Q: What does rev-vdW-DF2 give for atomic hydrogen bound to Rh(111) in the presence of 1.3 preadsorbed acac ligands per nm² (1.57 nm² cell, acac: acetylacetonate)?
A: The closest H(ads)–Rh(surf) contact is 1.85 Å.